Computed values

crystal & case & method & remark & result \\
\hline
a-InGaZnO (In:Ga:Zn = 3:1:2) & metal with a share of the trapped electrons at interstitial H (charge -1; with two electrons trapped on metals) & LAK on r²SCAN geometries & such values missed their lab check, which had only other elements; a learned potential made the glass; most sites may ionize in a larger cell; some sites aren't minima in HSE06; most sites include a lasting rearrangement of the glass; most sites are probably less stable than at charge +1 & ¹¹⁵In NMR quadrupolar coupling magnitude abs(C_Q), averaged over the 8 sites with 5 In–O bonds each 204 MHz \\
a-InGaZnO (In:Ga:Zn = 1:3:6) & metal atom (of those within 4 Å) whose 1s level changes most at an O vacancy (charge +2) & HSE06 on r²SCAN geometries & such values missed their lab check, which had only other elements; a learned potential made the glass; most sites include a lasting rearrangement of the glass & mean magnitude of the ¹¹⁵In quadrupolar coupling constant C_Q over 6 sites where that atom is In 261 MHz; smallest absolute ¹¹⁵In quadrupole coupling constant C_Q among 6 sites where the atom is In 134 MHz; maximum magnitude of the ¹¹⁵In quadrupolar coupling constant C_Q over 6 In sites 330 MHz; 1σ scatter of absolute ¹¹⁵In C_Q values over 6 sites occupied by In 69 MHz \\